Calculated properties

We ran r2SCAN on K₂SiAs₂ (Ibam) and found that its formation enthalpy is -0.6 eV atom⁻¹.
We ran PBEsol on CaCu₄Sb₂ (P4₂/mnm) and found that its formation enthalpy is -0.2 eV atom⁻¹.
We ran PBEsol on La₈Au₆LiCu (Fmm2) and found that its formation enthalpy is -0.6 eV atom⁻¹.
When La₈Bi₂Sb₃AsTe₂ (P1̄) is calculated with PET-OMat-S (machine-learned potential), the formation enthalpy is -1.4 eV atom⁻¹.
We ran rev-vdW-DF2 on Hf₂Au₃ (P4/nmm) (remark: doubtful: it includes the strain energy of another functional's geometry) and found that its formation enthalpy is -0.7 eV atom⁻¹.
When Cd4ZnSTeSe3 (C2) is calculated with r2SCAN, the formation enthalpy is -0.7 eV atom⁻¹.
When MgZn₃Pt₆Si₂ (R3m) is calculated with LDA (remark: doubtful: it includes the strain energy of another functional's geometry), the formation enthalpy is -0.5 eV atom⁻¹.
When CaPd4Bi2 (P42/mnm) is calculated with r2SCAN, the formation enthalpy is -0.5 eV atom⁻¹.